Simulation summary

rev-vdW-DF2//r²SCAN+rVV10 run on clean Ag(111) slab, etch step CHF3(g) → CHF2 (on 1 Ag) + F (on 3 Ag) (CHF3 breaking its C-F bond), simulation cell with a 1.15 nm² cross-section parallel to the surface (remark: not checked against measurements) finished: activation barrier (from the adsorbed state) = 1.93 eV, transition-state energy (relative to the separated reactants) = 1.79 eV, reverse barrier = 0.81 eV, overall barrier (largest rise from any state to a later one) = 1.93 eV
r²SCAN+rVV10 run on isolated Li atom on suspended defect-free graphene, strained 2% biaxially in tension (remark: not checked against measurements) finished: barrier to pass through the sheet from where it lands = 6.67 eV
r²SCAN-D4/SMD//B3LYP-D4 with 12 explicit outer waters run on substitution of F⁻ for H2O in [HfF3(H2O)5]⁺ to form [HfF4(H2O)4] in aqueous solution (remark: the same calculation in ωB97M-V/SMD missed its lab check; the method's mean absolute error on like measurements is 2.9 log units) finished: log10 of the binding constant at 25 °C = 3.5
r²SCAN+rVV10 run on restructured α-cristobalite-phase SiO2(101) with NH2 present, after adsorbing 4.9 HCl per square nanometre, simulation cell with a 1.63 nm² cross-section parallel to the surface (remark: the surface is metastable, as it has a lower form) finished: mean Bader charge (added H bonded to 1 N) = 0.51 e, mean H-N bond length (added H bonded to 1 N) = 1.060 Å
r²SCAN + harmonic transition-state theory run on near-interface N vacancy in SiO2/GaN(1-100), 6.2 Å into the GaN from interface 1, total charge +1, reaction: the N vacancy + H2 → 2 H on its cations (remark: one path at one site in one model; only H's modes are counted, with one too many at the saddle; no tunnelling; not checked against measurements) finished: kinetic isotope effect on the reverse rate, hydrogen over deuterium (at 125 °C) = 0.6, kinetic isotope effect on the reverse rate, hydrogen over deuterium (at 400 °C) = 0.7
hybrid DFT (HSE06) run on near-interface H interstitial at coherently strained Al0.5Ga0.5N on GaN(0001), 2.7 Å into the GaN from interface 1, the Ga face, (0001), of GaN against Al0.5Ga0.5N, bonded to 1 N at charge +1, bonded to 3 Ga at charge -1, Fermi level at the VBM of GaN, against H2 molecules (remark: one site in one model; not checked against measurements) finished: formation energy (charge 0) = 3.02 eV, formation energy (charge -1) = 5.04 eV
ωB97M-V//r²SCAN+rVV10 run on aniline adsorbed on Si(100)-(2×1), with one Br on each dimer atom, coverage 0.85 per nm², intact (remark: not checked against measurements) finished: adsorption energy (negative if bound) = -0.49 eV
RPBE at r²SCAN's lattice run on sapphire (Al2O3), La substituting for Al complexed with C substituting for Al, C1 geometry, q = -1 finished: mean distance from C to 2 O neighbours (for the defect's C) = 1.368 Å
rev-vdW-DF2//r²SCAN+rVV10 run on Ge(110), with one H on each top Ge atom, etch step (*Ge)(*GeH)2Ge(OH) + H2O(g) + H2O(g) → (*Ge)(*GeH)Ge(OH)2 + *GeH2 + H2O(g) (H2O breaking the Ge-Ge chain bond, with a second H2O as the proton's relay), 1.36 nm² cell (remark: r2SCAN+rVV10 missed its lab check on barriers; a lower path may exist) finished: activation barrier (from the adsorbed state) = 2.25 eV, transition-state energy (relative to the separated reactants) = 1.43 eV, reverse barrier (from the adsorbed products) = 0.78 eV
DD-RSH-CAM + a hydrogenic model with r²SCAN's band mass run on alpha-SnO (P4/nmm, no. 129), Ag substituting for Sn (remark: an unsure finite-size correction; less sure for a partly filled d or f shell; the host's gap may be too wide; this method missed its lab check) finished: transition level below conduction band (0/-1) = 0.45 eV
hybrid DFT (HSE06) run on wurtzite GaN (P63mc, no. 186), interstitial N complexed with Fe substituting for Ga, charge +1, spin 5/2, about C1 symmetry, nucleus: Ga with 4 N at 1.90 to 2.01 Å, 3.47 Å from the atom with the most spin (remark: a state with opposed spins is lower; not HSE06's ground state; the isotropic part lacks core polarization) finished: principal ⁶⁹Ga hyperfine value (smallest in size) = 15.8 MHz, principal ⁶⁹Ga hyperfine value (middle in size) = 16.0 MHz, principal ⁶⁹Ga hyperfine value (largest in size) = 29.6 MHz
PBEsol ΔSCF on r²SCAN+rVV10 geometries run on bare TiO2 anatase (101) surface, Si atom (in F3Si; bonded to 3 F, and to O of the surface) of reacted SiF4 (split into F3Si (on O and Ti) and F (on Ti)), surface concentration Γ = 0.86 nm⁻² (remark: its lab check passed, but had no case like this; other products may be lower) finished: core-level Si 2p3/2 binding energy (from the vacuum level of the adsorbate-free surface, calibrated to one measured line) = 109.13 eV